At the r2SCAN+rVV10 level, Pb8Tb18I18Cl (P-3m1) shows a formation energy from the elements of -1.3 eV/atom. According to r2SCAN, K2Sc12Ge3PS11 (P1) has a formation energy from the elements of -1.8 eV/atom. At the r2SCAN+rVV10 level, monoclinic PuCl5 (C2/c, #15) shows a formation energy from the elements of -1.7 eV/atom. At the r2SCAN level, trigonal LaY2Hf6N9 (P-31m, #162) shows a formation energy from the elements of -1.9 eV/atom. According to r2SCAN, rhombohedral CaHf2TiRu4 (R-3m, #166) has a formation energy from the elements of -0.5 eV/atom. At the optB86b-vdW level, monoclinic Bi5SbO8(NO3)4 (P2, #3) shows a formation energy from the elements of -0.9 eV/atom. According to r2SCAN+rVV10, triclinic Pb3Ti2SnO12 (P-1, #2) has a formation energy from the elements of -2.0 eV/atom. According to r2SCAN, CaPd3 (Pm-3m) has a formation energy from the elements of -0.5 eV/atom. According to r2SCAN, rhombohedral Zn6Be21GeTe28 (R3, #146) has a formation energy from the elements of -0.4 eV/atom. At the r2SCAN+rVV10 level, tetragonal VS (P42/mcm, #132) shows a formation energy from the elements of -1.2 eV/atom. Experiment gives VS (phase not stated) a formation enthalpy of -45 kcal/mol (298 K). At the r2SCAN level, cubic MgZn3S4 (P-43m, #215) shows a formation energy from the elements of -1.1 eV/atom. According to r2SCAN, Li2GdScNb20O32 (P1) has a formation energy from the elements of -2.5 eV/atom. At the r2SCAN level, tetragonal GeSi8 (I41/amd, #141) shows a formation energy from the elements of 0.0 eV/atom. At the r2SCAN level, monoclinic Ta6PdTe (P21/m, #11) shows a formation energy from the elements of -0.1 eV/atom. At the r2SCAN level, orthorhombic BiReO4 (Cmcm, #63) shows a formation energy from the elements of -1.6 eV/atom. According to r2SCAN+U, Sr6Mn2Fe2O13 (Pc) has a formation energy from the elements of -2.6 eV/atom. At the r2SCAN+rVV10 level, 1T-TaSe2 (P-3m1) shows a formation energy from the elements of -0.9 eV/atom. According to r2SCAN, AlTaO4 (P3121) has a formation energy from the elements of -3.1 eV/atom. According to r2SCAN+rVV10, orthorhombic AsO2 (Pna21, #33) has a formation energy from the elements of -1.2 eV/atom. When As2O4 (phase not stated) is measured, the formation enthalpy is -176 kcal/mol (298 K). According to r2SCAN, hexagonal Hf3TaWSi3N (P-6c2, #188) has a formation energy from the elements of -1.0 eV/atom. At the r2SCANh level, RbCa7W7ReO32 (P-4) shows a formation energy from the elements of -2.7 eV/atom. At the r2SCAN level, monoclinic CuSi4P3 (Cm, #8) shows a formation energy from the elements of -0.2 eV/atom. At the r2SCAN level, Hf2TaC2Te (P63/mmc) shows a formation energy from the elements of -0.8 eV/atom. According to r2SCAN, monoclinic Ca2La2NiO6(O2) (C2/m, #12) (non-spin-polarized) has a formation energy from the elements of -2.7 eV/atom.